First-principles data

Compound, Space group, Case, Theory, Remark, Result
IrCl(CO)3(ads) on CH3-precovered Ir(111) with a CH3 areal density of 5.8 × 10^14 cm⁻², -, slab cell with a surface area of 1.03 nm², RPBE//rev-vdW-DF2, the same calculation in rev-vdW-DF2 missed its lab check on clean surfaces; an adsorbed state may be short-lived; it may split as it lands, change in adsorption energy from the clean surface (positive if weaker) 1.85 eV
monoclinic HfO2, P21/c, "Sc on Hf's site next to a vacancy of O, on the O site with 3 Hf neighbours at a mean 2.08 Å, net spin 1 μB at charge +2 and 0 μB at charge +1", HSE06, the host also self-traps holes; such energies were too low in their lab check, vertical photoionization energy (hole release from charge +2) 1.71 eV
"wz-ZnO:Li,Ga with 16.7% Li and 16.7% Ga as percentages of all cation sites", -, "stress-free, Zn32Li8Ga8O48 SQS supercell, one configuration", r2SCAN+rVV10, -, volume per cation site 22.77 Å³; c/a ratio 1.601; mean internal parameter u 0.3808
tetragonal SrTiO3, I4/mcm, "Co on Ti's site, charge 0, spin 1/2, about C1 symmetry, nucleus: Sr with 12 O at 2.68 to 2.83 Å, 3.33 Å from the atom with the most spin", HSE06, some of the distortion may be the host's own; the isotropic part lacks core polarization, principal ⁸⁷Sr hyperfine value (smallest in size) -1.33 MHz; principal ⁸⁷Sr hyperfine value (middle in size) -1.41 MHz; principal ⁸⁷Sr hyperfine value (largest in size) -2.40 MHz
reaction Cu(hfac)2(g) + 4 Al(CH3)3(g) → CuAl2(s) + 2 Al(hfac)(CH3)2(g) + 8/3 CH3CCH(g) + 20/3 H2(g), -, hfac: hexafluoroacetylacetonate, RPBE//rev-vdW-DF2, "this method missed its lab check, putting depositions too far uphill", electronic reaction energy 2.81 eV; reaction free energy with each gas at 1 bar (200 °C) -1.28 eV; reaction free energy with each gas at 1 bar (300 °C) -1.92 eV; reaction free energy with each gas at 1 bar (400 °C) -2.57 eV
non-crystalline Ga-Zn oxide of metal composition Ga:Zn = 5:1, -, "Ga atom (bonded to 4 O; 3.80 Å from the defect) at an O vacancy holding two H (charge +2; as one H on metal and a hydroxyl; the missing O was bonded to 3 Ga; nearest metals Ga at 1.9 Å, Ga at 2.0 Å, Ga at 2.1 Å, Zn at 3.0 Å and Ga at 3.1 Å)", r2SCAN, such values missed their lab check; a learned potential made the glass, quadrupole coupling C_Q of ⁷¹Ga 14.4 MHz; field-gradient asymmetry η 0.54
rutile TiO2 supercell (16 formula units) with 1 S substituting for O, -, "stress-free, space group Fmm2, the ideal rutile cell's axes a ≤ b, single domain at 0 K and fixed strain", PBEsol, "the same calculation in r2SCAN+rVV10 missed its lab check; the rutile cell can't hold a distortion that may lower it; a very soft mode makes the permittivity uncertain along one axis; the cell is polar, so this may be a frozen ferroelectric's response; undoped rutile TiO2 comes out much too soft", mean static permittivity 415; static permittivity along a 363; static permittivity along b 363; static permittivity along c 520
the reaction Al(C2H5)3* → Al(C2H5)2* + C2H5* on Al/Ir-terminated IrAl(110) precovered with 2.9 CH2CHCH2 per nm², -, 1.02 nm² cell, r2SCAN+rVV10//rev-vdW-DF2, "the same calculation in rev-vdW-DF2 missed its lab check on clean surfaces' barriers; the barrier may be too high, as the path starts above the reactants' lowest state; the layer rearranges into a higher form than its reference, and a lower one may exist; no saddle was found on the path", energy of the proposed path's top relative to the gas-phase reactant -0.41 eV